According to hybrid DFT (HSE06), ordered In0.6Al0.4N (#44) has a calculated lowest direct band-gap energy E_dir of 1.797 eV. Measurements on In0.6Al0.4N (alloy, P63mc) find an optical gap of 2.3 eV (film, 298 K, apparent gap, high residual carrier concentration, optical transmittance).